YFeO₃ (No. 185) by HSE06 -> calculated smallest direct gap 3.05 eV, density ρ 5.15 g/cc, formation energy with respect to competing phases 14 meV/atom [experiment: YFeO3 (Pnma): band gap = 2.6 eV (n-type electrode); YFeO3 (perovskite, Pnma): density = 5.667 g/cm³ (from unit-cell volume)]
Cu₂OF₂ (No. 70) by HSE06 -> calculated smallest direct gap 4.13 eV
CaMgBe₄P₄ (No. 10) by HSE06 -> calculated smallest direct gap 1.46 eV
RaCN2 (I4/mcm) by HSE06 -> calculated smallest direct gap 3.92 eV
CdBr₂Cl₃ (No. 2) by HSE06 -> calculated smallest direct gap 2.60 eV, calculated Eg^SOC 2.52 eV
PtSiO₄ (No. 2) by r2SCAN -> calculated smallest direct gap 1.83 eV
KLaTaMoO₆ (No. 1) by HSE06 -> calculated smallest direct gap 2.05 eV
ZrTiWO₇ (No. 14) by r²SCAN+rVV10 -> calculated smallest direct gap 2.95 eV